TiV2Ir (No. 216) by SevenNet-0 (machine-learned potential) → volume 14.3 A^3/atom
Co3Ag3O4 (No. 166) by DFT-PBEsol (remark: not the ground state) → DOS near EF (about ±0.2 eV) 1.254 states/eV per atom, near-EF spin polarization -36.43 %, max. atomic spin moment ms 1.619 μB